Simulation summary

| crystal | space group | case | functional | density of states within about 0.4 eV of the Fermi level [states/eV per atom] |
|---|---|---|---|---|
| spinel CoNi$_2$S$_4$ | Fd$\bar{3}$m, no. 227 | at a pressure of 12 GPa | r²SCAN | 0.404 |